Computed values

Task: estimate the BEEF-vdW result for Y4AuZn intermetallic [P4/mmm] (+2.4% equibiaxial strain in (001)).
Answer: density of states within about 0.2 eV of the Fermi energy 1.639 states/eV per atom, strain energy 7.136 meV atom⁻¹ and average of the two in-plane principal stresses (tension taken as positive) 1.611 GPa

Task: estimate the DFT-PBEsol result for ordered Si0.5Ge0.1Sn0.4 [R3m].
Answer: density of states within about 0.2 eV of the Fermi energy 0.029 states/eV per atom

Task: estimate the vdW-DF3-opt1 result for AsSb [P6_3/mmc].
Answer: density of states within about 0.2 eV of the Fermi energy 0.456 states/eV per atom and average Fermi velocity 9.426 10⁵ m/s

Task: estimate the r²SCAN+rVV10 result for Pt2Sn3 intermetallic [P2_1/m] (+3% equibiaxial strain in (010)).
Answer: density of states within about 0.2 eV of the Fermi energy 0.352 states/eV per atom

Task: estimate the DFT-PBEsol result for FeCo4In5 [P4/mmm] (+1.6% uniaxial strain along [110]).
Answer: density of states within about 0.2 eV of the Fermi energy 0.847 states/eV per atom, spin polarisation near the Fermi level -17.07 %, max. atomic spin moment ms 2.245 Bohr magnetons, strain energy 1.544 meV atom⁻¹ and uniaxial stress σ (positive in tension) 2.190 GPa

Task: estimate the DFT-HSE06 result for Ir7RhNi2 intermetallic [P3m1] (-3% [0001] uniaxial strain) (remark: doubtful: the average over energy may be far from the value at the Fermi level itself, and can even change the other way).
Answer: density of states within about 0.2 eV of the Fermi energy 0.881 states/eV per atom

Q: What does DFT-PBEsol give for BiSbSTe2 [Cm]?
A: The density of states within about 0.2 eV of the Fermi energy is 0.124 states/eV per atom.

Q: What does OFR2 give for the chromium gold nitride Cr2AuN [Pmmn] (remark: not the ground state; doubtful)?
A: The density of states within about 0.2 eV of the Fermi energy is 0.858 states/eV per atom.

Task: estimate the HISS result for WPdNi2Ge2 [P4mm].
Answer: density of states within about 0.2 eV of the Fermi energy 0.375 states/eV per atom

Q: What does DFT (LDA) give for Sc2Pd3Ag intermetallic [P4mm] (+1% equibiaxial strain in (001))?
A: The density of states within about 0.2 eV of the Fermi energy is 0.593 states/eV per atom.

Q: What does DFT-r2SCAN give for Mg3GaSn4 intermetallic [Pmmm]?
A: The density of states within about 0.2 eV of the Fermi energy is 0.401 states/eV per atom.

Task: estimate the DFT-HSE06 result for YbPd2Pt [P4/mmm] (remark: doubtful: the average over energy may be far from the value at the Fermi level itself, and can even change the other way).
Answer: density of states within about 0.2 eV of the Fermi energy 1.075 states/eV per atom

Task: estimate the DFT-PBEsol result for Zr2FeRh intermetallic [Cmmm].
Answer: density of states within about 0.2 eV of the Fermi energy 0.699 states/eV per atom, spin polarisation near the Fermi level 30.18 % and max. atomic spin moment ms 1.003 Bohr magnetons

Task: estimate the LAK result for RhCu5 intermetallic [Amm2].
Answer: density of states within about 0.2 eV of the Fermi energy 0.567 states/eV per atom

Task: estimate the HISS result for the barium copper silicide BaCu2Si [R3m].
Answer: density of states within about 0.2 eV of the Fermi energy 0.400 states/eV per atom and average Fermi velocity 5.093 10⁵ m/s

Q: What does DFT-r2SCAN give for Pd2In3 intermetallic [P-3m1]?
A: The density of states within about 0.2 eV of the Fermi energy is 0.270 states/eV per atom.

Q: What does DFT-PBEsol give for MnIrP [P-62m]?
A: The density of states within about 0.2 eV of the Fermi energy is 0.496 states/eV per atom, the spin polarisation near the Fermi level is -64.47 %, the G_VRH is 77.89 GPa, the isotropic Young's modulus in the Voigt–Reuss–Hill (VRH) scheme is 210.1 GPa, the elastic constant C11 is 364.1 GPa and the elastic constant C12 is 229.7 GPa.

Q: What does DFT-r2SCAN give for Ga4N3P [R3m] (under 6 GPa)?
A: The density of states within about 0.2 eV of the Fermi energy is 0.048 states/eV per atom.

Q: What does DFT-PBEsol give for Hf4PtPd intermetallic [P4/mmm] (-0.75% equibiaxial strain in (001))?
A: The density of states within about 0.2 eV of the Fermi energy is 0.542 states/eV per atom, the strain energy is 1.288 meV atom⁻¹ and the average of the two in-plane principal stresses (tension taken as positive) is -1.356 GPa.

Task: estimate the vdW-DF-C09 result for NbNi intermetallic [Pmma] (-1.2% [001] uniaxial strain).
Answer: density of states within about 0.2 eV of the Fermi energy 1.127 states/eV per atom and average Fermi velocity 2.963 10⁵ m/s

Task: estimate the DFT-HSE06 result for Ti2MnSe3S3 [Cm].
Answer: density of states within about 0.2 eV of the Fermi energy 0.060 states/eV per atom, spin polarisation near the Fermi level 81.27 % and max. atomic spin moment ms 3.577 Bohr magnetons

Task: estimate the vdW-DF2 result for the manganese boride MnB [Cmcm] (-0.8% equibiaxial strain in (010)).
Answer: density of states within about 0.2 eV of the Fermi energy 0.781 states/eV per atom, average Fermi velocity 2.320 10⁵ m/s, spin polarisation near the Fermi level 30.98 % and max. atomic spin moment ms 1.515 Bohr magnetons

Q: What does DFT-HSE06 give for Nb5Ir [Cmmm] (at 4 GPa)?
A: The density of states within about 0.2 eV of the Fermi energy is 0.410 states/eV per atom.

Task: estimate the vdW-DF-cx result for CsCl-type PdIn (-3% equibiaxial strain in (111)).
Answer: density of states within about 0.2 eV of the Fermi energy 0.341 states/eV per atom, average Fermi velocity 10.41 10⁵ m/s, strain energy 20.28 meV atom⁻¹ and average of the two in-plane principal stresses (tension taken as positive) -6.086 GPa

Task: estimate the HISS result for Y4PdAu2Zn intermetallic [R-3m] (-1% [11-20] uniaxial strain).
Answer: density of states within about 0.2 eV of the Fermi energy 0.419 states/eV per atom

Task: estimate the PBEsol+SOC result for Np [P4/nmm].
Answer: density of states within about 0.2 eV of the Fermi energy 2.352 states/eV per atom and average Fermi velocity 1.794 10⁵ m/s

Task: estimate the DFT (LDA) result for Ga2B2As3Sb [P3m1] (-2% biaxial strain in the (10-10) plane).
Answer: density of states within about 0.2 eV of the Fermi energy 0.150 states/eV per atom

Task: estimate the WC result for the zirconium silver germanide ZrAgGe [I4/mmm].
Answer: density of states within about 0.2 eV of the Fermi energy 0.283 states/eV per atom

Q: What does mBEEF give for Ti3Fe4In intermetallic [P4/mmm]?
A: The density of states within about 0.2 eV of the Fermi energy is 0.312 states/eV per atom.

Task: estimate the DFT-r2SCAN result for the palladium silicide PdSi2 [Fm-3m].
Answer: density of states within about 0.2 eV of the Fermi energy 0.283 states/eV per atom, average Fermi velocity 8.300 10⁵ m/s and total-energy difference E − E_C2/m -21.80 meV atom⁻¹

Q: What does DFT-HSE06 give for Pt7Al intermetallic [Fm-3m] (with the lattice vectors of Hg7Al)?
A: The density of states within about 0.2 eV of the Fermi energy is 1.500 states/eV per atom.

Task: estimate the TM result for the vanadium chromium phosphide V2CrP6 [P6/mmm].
Answer: density of states within about 0.2 eV of the Fermi energy 0.926 states/eV per atom